Calculations on Al(CH₃CH(CH₂)CH₃)2(CH₂CHCH₂) on Al-terminated Ni₂Al₃(101̄1) with detailed balance with unit sticking on r2SCAN+rVV10//rev-vdW-DF2 (remark: the same calculation in rev-vdW-DF2 missed its lab check on binding energies; some starts fell apart, so it may be short-lived) yield a log₁₀ of the desorption rate coefficient in s⁻¹ at 200 °C of -7.5, a log₁₀ of the desorption rate coefficient in s⁻¹ at 300 °C of -2.8 and a log₁₀ of the desorption rate coefficient in s⁻¹ at 400 °C of 0.5.
Calculations on RuF3 adsorbed on Al/Ru-terminated RuAl(110) with detailed balance with unit sticking on RPBE//rev-vdW-DF2 (remark: the same calculation in rev-vdW-DF2 missed its lab check on binding energies) yield a log₁₀ of the desorption rate coefficient in s⁻¹ at 200 °C of -22.9, a log₁₀ of the desorption rate coefficient in s⁻¹ at 300 °C of -15.6 and a log₁₀ of the desorption rate coefficient in s⁻¹ at 400 °C of -10.5.
Calculations on fluorine adatom on the (100) surface of iridium with detailed balance with unit sticking on r2SCAN+rVV10//rev-vdW-DF2 (remark: the same calculation in rev-vdW-DF2 missed its lab check on binding energies) yield a log₁₀ of the desorption rate coefficient in s⁻¹ at 200 °C of -25.8, a log₁₀ of the desorption rate coefficient in s⁻¹ at 300 °C of -18.8 and a log₁₀ of the desorption rate coefficient in s⁻¹ at 400 °C of -13.8.
Calculations on CH₃CH(CH₃)NH₂* on Al/Cu-terminated η2-CuAl(001), Miller indices in the b < c < a setting with detailed balance with unit sticking on optB88-vdW//rev-vdW-DF2 (remark: the same calculation in rev-vdW-DF2 missed its lab check on binding energies) yield a log₁₀ of the desorption rate coefficient in s⁻¹ at 200 °C of 1.9, a log₁₀ of the desorption rate coefficient in s⁻¹ at 300 °C of 4.5 and a log₁₀ of the desorption rate coefficient in s⁻¹ at 400 °C of 6.3.
With detailed balance with unit sticking on r2SCAN+rVV10//rev-vdW-DF2, we obtain for Hdmap adsorbed on Al/Cu-terminated θ-CuAl2(101) (Hdmap: 1-dimethylamino-2-propanol) (remark: the same calculation in rev-vdW-DF2 missed its lab check on binding energies) a log₁₀ of the desorption rate coefficient in s⁻¹ at 200 °C of 1.7, a log₁₀ of the desorption rate coefficient in s⁻¹ at 300 °C of 4.6 and a log₁₀ of the desorption rate coefficient in s⁻¹ at 400 °C of 6.5.
Calculations on SiF₂I₂ adsorbed on the Si/Ti termination of Ti₅Si₃(0001) with detailed balance with unit sticking on RPBE//rev-vdW-DF2 (remark: the same calculation in rev-vdW-DF2 missed its lab check on binding energies; the program warned about an electronic state; an adsorbate has partly split) yield a log₁₀ of the desorption rate coefficient in s⁻¹ at 200 °C of 4.6, a log₁₀ of the desorption rate coefficient in s⁻¹ at 300 °C of 6.7 and a log₁₀ of the desorption rate coefficient in s⁻¹ at 400 °C of 8.2.
Calculations on HF adsorbed on Rh(100) with detailed balance with unit sticking on r2SCAN+rVV10//rev-vdW-DF2 (remark: the same calculation in rev-vdW-DF2 missed its lab check on binding energies) yield a log₁₀ of the desorption rate coefficient in s⁻¹ at 200 °C of 10.5, a log₁₀ of the desorption rate coefficient in s⁻¹ at 300 °C of 10.9 and a log₁₀ of the desorption rate coefficient in s⁻¹ at 400 °C of 11.2.
Calculations on cyclic CH₂CH₂CH₂CH₂CH₂ adsorbed on the Si-terminated HfSi(210) surface (lattice parameters b < c < a) with detailed balance with unit sticking on r2SCAN+rVV10//rev-vdW-DF2 (remark: the same calculation in rev-vdW-DF2 missed its lab check on binding energies) yield a log₁₀ of the desorption rate coefficient in s⁻¹ at 200 °C of 9.9, a log₁₀ of the desorption rate coefficient in s⁻¹ at 300 °C of 11.0 and a log₁₀ of the desorption rate coefficient in s⁻¹ at 400 °C of 11.7.
Calculations on the CH₂CH₂CH₂CH₂CH₂CH₂ ring adsorbed on Pt(111) with detailed balance with unit sticking on r2SCAN+rVV10//rev-vdW-DF2 (remark: the same calculation in rev-vdW-DF2 missed its lab check on binding energies) yield a log₁₀ of the desorption rate coefficient in s⁻¹ at 200 °C of 5.4, a log₁₀ of the desorption rate coefficient in s⁻¹ at 300 °C of 7.2 and a log₁₀ of the desorption rate coefficient in s⁻¹ at 400 °C of 8.3.